Simulation summary

compound; system; theory; remark; result
T-phase (P42/nmc) HfO2 (001) film with 6 layers of metal ions and vacuum on both sides; indexed using lattice constants 3.6 × 3.6 × 5.2 Å, double-sided O adsorption as peroxo species, +2 O per face per lateral cell of 25 Å²; HSE06 on r²SCAN+rVV10 geometries; "this method missed its lab check; it may have no barrier to the lower form; only metastable; the k-mesh can miss a band edge"; "ionisation energy I from bulk Ev at the face with higher E_vac 10.25 eV; E_vac − E_VBM(bulk) on the side with the lower vacuum level 8.61 eV"
vacuum-separated ZrO2 (010) slab containing 4 cation planes and constructed from the non-centrosymmetric orthorhombic structure (space group Pca2_1); top and bottom surfaces each losing 2 O per 27 Å² cell and gaining 2 F per O lost, polar direction c; r²SCAN+rVV10; "the same calculation in HSE06 missed its lab check; it may have no barrier to the lower form; only metastable; the k-mesh can miss a band edge"; "ionisation energy I from bulk Ev at the face with higher E_vac 9.74 eV; E_vac − E_VBM(bulk) on the side with the lower vacuum level 7.98 eV"
T-phase (P42/nmc) Hf0.5Zr0.5O2 (100) film with 8 layers of metal ions and vacuum on both sides; clean film at a biaxial strain of +1.5%, Hf planes alternating with Zr planes, indexed to a 3.6 × 3.6 × 5.2 Å bulk cell; one-shot HSE06 on r²SCAN+rVV10 orbitals and geometries; "not checked against measurements; the film left that phase as it relaxed, and what it became depends on the search; the k-mesh can miss a band edge"; "mean IE of the two faces 6.83 eV; electron affinity averaged over both surfaces 1.50 eV; calculated electronic band gap (counting any surface states) 5.34 eV"